crystal & space group & case & theory & remark & formation enthalpy [eV] \\
\hline
tetragonal AlRu$_3$Nb$_2$ & P4/mmm & neutral niobium antisite on the ruthenium site (Nb$_\text{Ru}$) (8-fold site), vs. pure elements, 24 atoms/cell & GGA-PBEsol & - & -0.33 \\
K2IrBr6 & Fm-3m & neutral K interstitial, 36-atom cell, from the pure elements & MS-B86bl & doubtful: it includes the strain energy of another functional's geometry & -2.11 \\
hexagonal Y$_2$CN$_2$O$_2$ & P6$_3$/mmc & neutral interstitial oxygen (O$_\text{i}$), vs. pure elements, 42 atoms/cell & r²SCAN & - & 0.75 \\
tetragonal Ga$_3$Zn$_4$Ca$_2$Si & P$\bar{4}$m2 & neutral zinc vacancy defect (Vac$_\text{Zn}$) (site 3 of 3), vs. pure elements, 30 atoms/cell & r²SCAN & - & 0.35 \\
Sr5Ca3Si4 & Pm & neutral Sr vacancy (site 1 of 5), 24-atom cell, from the pure elements & HSE & doubtful: it includes the strain energy of another functional's geometry & 3.14 \\
HfNiGe & F-43m & neutral Ni vacancy, 24-atom cell, from the pure elements & LDA & doubtful: it includes the strain energy of another functional's geometry & 2.17 \\
tetragonal ordered Mg$_{0.5}$Zn$_{1.5}$LaAl$_2$ & P$\bar{4}$m2 & neutral magnesium antisite on the aluminum site (Mg$_\text{Al}$) (site 2 of 3), vs. pure elements, 30 atoms/cell & PET-OMat-S (machine-learned potential) & - & 0.46 \\
tetragonal CoFeLaB$_2$ & I$\bar{4}$m2 & neutral boron vacancy defect (Vac$_\text{B}$), vs. pure elements, 25 atoms/cell & GGA-PBEsol & - & 2.96 \\
hexagonal Bi$_3$In$_3$Zr$_{10}$ & P$\bar{6}$2m & neutral zirconium antisite on the bismuth site (Zr$_\text{Bi}$), vs. pure elements, 32 atoms/cell & PET-OMat-S (machine-learned potential) & - & 1.30 \\
ilmenite CdSnO3 & R-3 & neutral Cd interstitial, 40-atom cell, from the pure elements & MACE-MPA-0 (machine-learned potential) & doubtful: the cell, or its vacuum, may be too small for this result & 1.56 \\
tetragonal Sn$_3$In$_5$ & P4/mmm & neutral indium vacancy defect (Vac$_\text{In}$) (site 2 of 3), supercell of 32 atoms, under tin-rich conditions & r²SCAN & - & 0.34 \\
orthorhombic Al$_4$Cu$_2$Ir & Cmmm & neutral copper vacancy defect (Vac$_\text{Cu}$), vs. pure elements, 28 atoms/cell & PET-OMat-S (machine-learned potential) & - & 0.77 \\
Sr2ScIr4Ge3 & P-4m2 & neutral Sc-on-Ir antisite (site 1 of 3), 30-atom cell, from the pure elements & r²SCAN & - & 0.49 \\
tetragonal Pd$_2$Pt$_2$Ca$_2$P$_3$ & I$\bar{4}$m2 & neutral calcium antisite on the platinum site (Ca$_\text{Pt}$), vs. pure elements, 36 atoms/cell & r²SCAN & - & 1.11 \\
rhombohedral Ni$_3$VZr$_2$ & R$\bar{3}$m & neutral zirconium antisite on the vanadium site (Zr$_\text{V}$), vs. pure elements, 24 atoms/cell & MS1 & doubtful: it includes the strain energy of another functional's geometry & 0.47 \\
tetragonal Ni$_4$CoFeS$_8$ & I$\bar{4}$m2 & neutral sulfur vacancy defect (Vac$_\text{S}$) (next to 1 Fe and 3 Ni), vs. pure elements, 28 atoms/cell & r2SCAN+rVV10 & doubtful: the cells may be in different spin or electronic states, so their differences needn't come from the stated change & 1.18 \\
tetragonal Zn$_7$NiY$_2$ & P$\bar{4}$m2 & neutral nickel antisite on the zinc site (Ni$_\text{Zn}$) (site 1 of 5), vs. pure elements, 30 atoms/cell & MACE-MPA-0 (machine-learned potential) & - & 0.05 \\
monoclinic MoTa$_2$Ge$_2$Si$_4$ & C2 & neutral silicon vacancy defect (Vac$_\text{Si}$) (next to 3 Mo, 5 Si and 2 Ta), vs. pure elements, 27 atoms/cell & r2SCAN-L & doubtful: it includes the strain energy of another functional's geometry & 1.31 \\
triclinic Ga$_7$P$_3$AsSb$_3$ & P1 & neutral gallium vacancy defect (Vac$_\text{Ga}$) (site 2 of 7), vs. pure elements, 42 atoms/cell & LDA & doubtful: it includes the strain energy of another functional's geometry & 2.85 \\
tetragonal Ga$_2$NiRhSr & I$\bar{4}$m2 & neutral carbon interstitial (C$_\text{i}$), vs. pure elements, 25 atoms/cell & r²SCAN & - & 2.00 \\
orthorhombic KB$_2$TaO$_6$ & Pmn2$_1$ & neutral boron vacancy defect (Vac$_\text{B}$), vs. pure elements, 40 atoms/cell & r2SCAN+D3(BJ)-ATM & - & 9.30 \\
rhombohedral CoMn$_2$Ba$_3$O$_9$ & R3m & neutral barium vacancy defect (Vac$_\text{Ba}$) (site 1 of 3), vs. pure elements, 30 atoms/cell & GGA-PBEsol & - & 7.81 \\
tetragonal PbAgCs$_2$Cl$_6$ & I4/m & neutral silver antisite on the chlorine site (Ag$_\text{Cl}$), vs. pure elements, 40 atoms/cell & optB88-vdW & doubtful: it includes the strain energy of another functional's geometry & 1.64 \\
rhombohedral Al$_7$As$_6$Sb & R3m & neutral arsenic vacancy defect (Vac$_\text{As}$) (site 1 of 6), vs. pure elements, 42 atoms/cell & HSE & doubtful: it includes the strain energy of another functional's geometry & 4.50 \\